Simulation summary

Formula; Space group; Case; Method; Remark; Average electron effective mass [mₑ]
antimony sulfide; No. 166; -0.5% biaxial strain in the (0001) plane; PBE+D3(BJ); doubtful: the gap is so narrow that the bands may be inverted; 0.18
Na2BaMgPNO8; No. 143; +3.6% uniaxial strain along [11-20]; PBE; -; 0.62
GeBi2Sb2Te7; No. 156; +0.5% biaxial strain in the (0001) plane; rev-vdW-DF2; doubtful: the gap is so narrow that the bands may be inverted; 0.11
Hf2SnPtS8 (hafnium tin platinum sulfide); No. 10; -2.4% uniaxial strain along [100]; PBE+D3(BJ); -; 0.46
LaAgOSe; P3m1; -; r2SCAN; doubtful: the gap is so narrow that the bands may be inverted; 0.17
HfZr3O8 (hafnium zirconium oxide); No. 3; -; optB88-vdW; -; 1.57
Cs4SnGeCl12; No. 166; -; LDA; -; 0.57
GaAl3AsSb3; No. 8; -; GLLB-SC; -; 0.09
GeSi3O8; No. 5; +1% biaxial strain in the (001) plane, other dimensions held; GLLB-SC; -; 0.73
La2ScAl3O9 (lanthanum scandium aluminum oxide); No. 65; -; PBE; -; 0.94
LaYAl2O6 (lanthanum yttrium aluminum oxide); No. 121; -3.6% uniaxial strain along [100], other dimensions held; LDA; -; 0.62
Cd4SbB3O10; No. 8; -1% biaxial strain in the (010) plane; PBE; -; 0.92